Calculated properties

Crystal & Space group & System & Method & Density of states within about 0.4 eV of the Fermi level [states/eV per atom] & Spin polarisation near the Fermi level [%] & Net spin moment of the cell [μB] & Largest spin moment on one atom [μB] \\
\hline
TiMoCo6 & P4/mmm & neutral Ti vacancy, 32-atom cell & r²SCAN & 0.766 & -60.48 & 18.5 & 1.537 \\